DFT results

HSE06 on r2SCAN geometries predicts that a Zn atom (bonded to 4 O; 2.54 Å from the defect) at interstitial H (charge -1; as H on metal; nearest metals Ga at 1.5 Å, Zn at 2.5 Å, In at 2.6 Å, Zn at 2.9 Å and In at 3.3 Å) in amorphous InGaZnO4 (cooled at 270 K/ps) (remark: such values missed their lab check; a learned potential made the glass; usually not the lowest form at this charge) has an electric quadrupole interaction constant C_Q(⁶⁷Zn) of 21.1 MHz.